Simulation summary

1. CuNi4O8 in Cm, No. 8: r2SCAN+U density 5.72 g/cm³
2. Cs2Ni2(SeO4)3 in P2_13, No. 198: r2SCAN+U largest atomic moment 1.74 μB, magnetisation 0.00 T, lead of parallel spins over the best other order -5 meV per magnetic atom
3. LiGaGe2Si5As2 in P3m1, No. 156: r2SCAN+rVV10 free path beyond which half of the heat is carried at 300 K by the Boltzmann equation in r2SCAN 64.8 nm, share of the heat-carrying phonons' scattering that is by four-phonon collisions at 300 K by the Boltzmann equation in r2SCAN 9.1 %
4. Mn2GaAlSi2 in P4mm, No. 99, (001) surface plane, spin polarisation off: DFT-r2SCAN (remark: may be polar) surface energy 1.57 J/m2
5. Gd6Si3B in Amm2: DFT-r2SCAN largest atomic moment 7.45 μB, magnetisation 2.35 T, size of the spin polarisation at Fermi level 36 %, lead of parallel spins over the best other order 13 meV per magnetic atom
6. BiScO3 (bismuth scandium oxide) in R3c, No. 161: HSEsol energy of formation -2.47 eV/atom
7. TlAgS2 in I-42d: DFT-r2SCAN energy of formation -0.23 eV/atom
8. ScCo4In in F-43m, (210) surface: DFT-r2SCAN surface energy 2.02 J/m2
9. ScRh2Al in Fm-3m, No. 225: DFT-r2SCAN net moment 0.00 μB/atom
10. Be5Se4S in R3m, No. 160, temperature: 300: Boltzmann equation in r2SCAN+rVV10 mean lattice thermal conductivity in r2SCAN with dispersion forces at 300 K 61.2 W/(m K), mean width of the phonons, as a share of their frequency, at 300 K by the Boltzmann equation in r2SCAN 0.22 %
11. Cs8O in I4/m, No. 87: r2SCAN, from the optical spectrum plasma energy of the free electrons 2.08 eV
12. Mg16Cr3S19 in R-3m, No. 166: DFT-r2SCAN (remark: the magnetic order is undecided) largest atomic moment 3.45 μB, magnetisation 0.00 T
13. Mn3Fe3Si2 in R3m, No. 160, (11-20) surface plane: DFT-r2SCAN work function 4.52 eV
14. SnTe4 in R-3m, No. 166, (01-12) surface plane: r2SCAN+rVV10 surface energy 0.33 J/m2
15. 2H-tungsten telluride, temperature: 900, bands: hse06, carriers: electrons, doping: 19: AMSET without the carriers' screening of phonons (r2SCAN's bands fitted to HSE06's, with spin-orbit coupling) mobility of electrons at 900 K by AMSET 124 cm²/(V s), mobility of electrons at 900 K by AMSET along the second-best axis 159 cm²/(V s), share of polar phonons in the pure crystal's scattering of electrons at 900 K 68 %, rate at which polar phonons scatter electrons in the pure crystal at 900 K 15.9 per ps, mobility with 10¹⁹ electrons per cm³ at 900 K by AMSET 79 cm²/(V s), conductivity with 10¹⁹ electrons per cm³ at 900 K by AMSET 127 S/cm
16. Re2Os in P6_3/mmc, No. 194: optB86b-vdW net moment 0.00 μB/atom
17. SrSc3Te6 in C2/m, No. 12, spin-orbit: if heavy: the bands' velocities (r2SCAN, with PBEsol's spin-orbit correction) plasma energy in r2SCAN, with any correction for spin-orbit coupling 2.04 eV
18. ZnInAl3As4Se in Cm, No. 8: DFT-HSE06 energy of formation -0.59 eV/atom
19. Be2Ge3O8 in Pmn2_1, No. 31, (001) surface plane: DFT-r2SCAN (remark: perhaps lowered by a distortion) surface energy 1.36 J/m2
20. Zr2CoNiGeSb in I2_12_12_1, No. 24: r2SCAN with the gap of HSE06, with independent particles film's extinction coefficient k at 365 nm 3.09, film's refractive index n at 365 nm 3.78
21. Sr2SnO4 (distrontium stannate) in P-62m, No. 189, (11-21) surface plane: DFT-r2SCAN (remark: may be polar) surface energy 1.07 J/m2
22. Ga4Se3 in Pnnm, No. 58: DFT-r2SCAN calculated Kane energy of the transition across the least direct gap 1.87 eV
23. Hf3CoIr2Bi3 in Imm2: DFT-r2SCAN energy of formation -0.56 eV/atom
24. CaMo6S8 in R-3: DFT-r2SCAN energy of formation -1.03 eV/atom
25. LaBiTeO6 in P2_12_12_1, No. 19: DFT-r2SCAN shear modulus 39 GPa, Young's modulus 105 GPa
26. HfTa2 in P-3m1, No. 164: r2SCAN+D4 bulk modulus 161 GPa
27. OsO2Br2 in I4/mmm, No. 139: r2SCAN+rVV10 volume 20.6 Å³/atom
28. Li4TeO5 in I4/m, No. 87, bands: hse06, direction: fastest, kelvin: 600, field: 100, length: 50: ensemble Monte Carlo (on r2SCAN's valleys corrected by HSE06) maximum drift velocity of electrons at 600 K 1.13 10⁷ cm/s, field at which electrons reach 90% of their maximum velocity at 600 K 1400 kV/cm, fall of the electrons' velocity between the field of its maximum and twice that field at 600 K 13 %, drift velocity of electrons at 100 kV/cm and 600 K 0.12 10⁷ cm/s, mean energy of electrons at 100 kV/cm and 600 K 0.084 eV, mean velocity of electrons over their first 50 nm at 100 kV/cm and 600 K 0.12 10⁷ cm/s
29. NdOCl in P4/nmm: the Bethe-Salpeter equation (on r2SCAN's bands) binding energy of the lowest singlet exciton by the Bethe-Salpeter equation 0.368 eV, height of the first bright exciton above the lowest singlet 146 meV, separation of the lowest singlet from the first that isn't dark 146 meV, total oscillator strength of the first bright exciton 0.70 per nm³, best-polarised oscillator strength of the first bright exciton 1.0 per nm³, height of the lowest singlet exciton above the lowest triplet 36.7 meV
30. In2GaO4 in Fd-3m: r2SCAN+rVV10 least plasma energy over polarisations 3.60 eV, ratio of the second-greatest to the greatest of the three principal plasma energies 1, share of sunlight that a flat surface absorbs 59 %, transmittance of daylight through a film 10 nm thick 87 %, plasmonic quality −ε1/ε2 at 633 nm 0.02, reflectance at 633 nm 18 %
31. GaSbSe3 in R3m, No. 160: r2SCAN+rVV10 density 5.39 g/cm³, energy above competing phases 75 meV/atom, cohesive energy 3.20 eV/atom
32. TlAsO3 in P2_1/c, No. 14, (201) surface plane: DFT-r2SCAN surface energy 0.23 J/m2